Computed values

Compound & System & Method & Slab HOMO energy vs. vacuum before reaction [eV] & Slab LUMO energy relative to vacuum before the reaction step [eV] & Slab HOMO energy vs. vacuum after reaction (any gas-phase product removed) [eV] & Vacuum-referenced LUMO level of the slab after the step and desorption of any gaseous product [eV] \\
\hline
(101)-oriented alpha-cristobalite SiO2 with a silanol number of 4.9 OH/nm2 (all single silanols) & reaction O-H* + GeCl4 + pyridine → O-GeCl3* + pyridine·HCl (first ligand exchange), periodic cell with a 1.63 nm² cross section & r2SCAN+rVV10 & -8.31 & -1.60 & -7.85 & -3.12 \\